DFT results

When V_Mo⁰ (next to 5 Ge and 5 Si) in Ge3Mo2Si5W2 (Pm) (24 atoms per supercell, pure elements as reference) is calculated with TPSS (remark: doubtful: it includes the strain energy of another functional's geometry), the formation energy is 3.16 eV. When a neutral N-on-Al antisite in Ti2AlN (P63/mmc) (32-atom cell, from the pure elements) is calculated with PBE, the formation energy is 2.07 eV.